Computed values

wurtzite GaN [P63mc], Ge on Ga's site next to P on N's site, charge +1, Cs symmetry by PBEsol at r2SCAN's lattice → bond length P-Ge (at the defect) 2.180 Å
decomposition of surface-bound SiF2N(CH3)2 to surface-bound N(CH3)2 and SiF2 on silicon-terminated Mo5Si3(110) by harmonic transition-state theory on r2SCAN+rVV10//rev-vdW-DF2 (remark: the same calculation in rev-vdW-DF2 missed its lab check on barriers) → log10 of the forward rate constant in s⁻¹ (200 °C) 5.2, log10 of the forward rate constant in s⁻¹ (300 °C) 6.8, log10 of the forward rate constant in s⁻¹ (400 °C) 7.9, log10 of the backward rate constant in s⁻¹ (300 °C, per site at unit coverages) 4.2
zinc-blende GaP [F-43m, no. 216], P-on-Ga antisite defect (P_Ga), spin magnetic moments of 0 and 1 μB in charge states 0 and -1, respectively by r²SCAN (remark: such values missed their lab check) → emission width at 0 K (hole capture at charge -1) 0.18 eV
amorphous mixed oxide of indium, gallium and zinc in the atomic proportions 10:1:1, 6 Ga atoms, defect-free, melt-quenched sample 6 by r²SCAN (remark: not checked against measurements; a learned potential made the glass) → standard deviation over atoms of the initial-state Ga 1s shift 0.19 eV, lowest initial-state Ga 1s binding-energy shift (relative to their mean) -0.28 eV, highest initial-state Ga 1s binding-energy shift (relative to their mean) 0.29 eV